Simulation summary

monoclinic Bi2CrMnO6 [C2/c, monoclinic]; PBE+U; formation energy -1.89 eV per atom
monoclinic TiSnO4 [C2, monoclinic]; DFT-PBEsol; formation energy -2.16 eV per atom
trigonal Tl4V2O7 [P-3m1, trigonal], ε = +2% along [1-100], all other strain components zero; DFT-r2SCAN (remark: doubtful); mean electron effective mass 1.41 electron masses
hexagonal ZrMoN2 [P-6m2, hexagonal], (0001)-plane biaxial strain: -0.5%; DFT-PBEsol (remark: without LO-TO splitting); highest zone-center phonon frequency 630 cm⁻¹
MoSe2, two-dimensional (2D) nanosheet; DFT-HSE06; electron affinity 3.83 eV
trigonal Ga3AlN4 [P3m1, trigonal]; DFT-PBE; volume 11.8 Å³ per atom
orthorhombic MgCoO2 [Ama2, orthorhombic]; rigid-ion Morse (force field); lowest optical phonon at the zone centre (negative if imaginary) 62.01 cm⁻¹
monoclinic InGa3AlN5 [Cm, monoclinic]; GFN1-xTB (tight binding); volume 13.5 Å³ per atom
tetragonal PrPtGa3 [I-4m2, tetragonal]; SevenNet-l3i5 (machine-learned potential); formation energy -0.73 eV per atom
monoclinic BaTiO2S [Pm, monoclinic], -1.6% uniaxial strain parallel to [010]; DFT-PBE; volume 18.5 Å³ per atom
hexagonal MoSSe [P-6m2, hexagonal]; GFN1-xTB (tight binding) (remark: doubtful: it relaxed to a cell whose proportions differ from the given one's by over 8%); energy relative to the P3m1 order -7.654 meV/atom
tetragonal Ba2PbP2 [P-4m2, tetragonal]; MACE-MPA-0 (machine-learned potential) (remark: doubtful: the cell is unstable against strain in DFT); elastic constant C11 67.48 GPa; elastic constant C12 31.51 GPa; elastic constant C13 35.28 GPa; elastic constant C33 62.88 GPa; elastic constant C44 -18.91 GPa
cubic SrMg [Pm-3m, cubic], P = 1 GPa; PET-MAD-S 1.6 (machine-learned potential); volume 35.5 Å³ per atom
TiAg [P4/nmm], on the lattice of TiCu; SevenNet-l3i5 (machine-learned potential); lowest optical phonon at the zone centre (negative if imaginary) 145.1 cm⁻¹
omega-Ti; DFT-PBE; density 4.634 g/cm³; mean distance to the nearest neighbour 2.707 Å; lattice constant a 4.581 Å; lattice constant c 2.831 Å; shortest distance from Ti to another atom 2.645 Å [lab value: a = 4.625, c = 2.813 Å (ω, hP2, metastable, decompressed); Ti (P63/mmc): density 4.5 g/cm³ (298 K)]
monoclinic IrPt3Si4 [Pm, monoclinic], (010)-plane biaxial strain: -2.4%; DFT-r2SCAN; lattice constant a 5.379 Å; lattice constant b 3.692 Å; lattice constant c 5.845 Å; density 12.73 g/cm³; mean distance to the nearest neighbour 2.397 Å; shortest distance from Ir to its first shell of neighbours 2.388 Å
orthorhombic NaScBi2As2 [Pmm2, orthorhombic]; DFT-PBE; density 6.682 g/cm³; mean distance to the nearest neighbour 2.910 Å; lattice constant a 3.858 Å; lattice constant b 4.143 Å; lattice constant c 9.885 Å; mean distance from the As site to its first shell of neighbours 3.217 Å
rhombohedral Si2CGe [R3m, rhombohedral]; DFT-r2SCAN (remark: doubtful: it includes the strain energy of another functional's geometry); formation energy 0.36 eV per atom
monoclinic HfTiO4 [P21/c, monoclinic], +1% uniaxial strain parallel to [100]; DFT-PBEsol (remark: without LO-TO splitting); highest zone-center phonon frequency 790 cm⁻¹
trigonal InGa3N4 [P3m1, trigonal]; DFT-PBE; formation energy -0.25 eV per atom
trigonal Sb2GaP2As [P3m1, trigonal]; PET-OMat-S (machine-learned potential); formation energy 0.08 eV per atom
orthorhombic perovskite ScAlO3, (001) in-plane biaxial strain of +2.4%, no out-of-plane cell relaxation; revPBE; calculated smallest direct gap 4.624 eV
trigonal Ti4BNS2 [P-3m1, trigonal]; PET-OMat-S (machine-learned potential); shear modulus (Hill average) 112.2 GPa; Young's modulus (Hill average) 273.6 GPa; elastic constant C11 276.5 GPa; elastic constant C12 83.51 GPa; elastic constant C13 108.4 GPa; elastic constant C33 310.9 GPa
orthorhombic HfSiO4 [Ima2, orthorhombic], +1% uniaxial strain parallel to [100]; DFT-PBE (remark: doubtful); hole mass (harmonic mean over directions) 2.362 m_e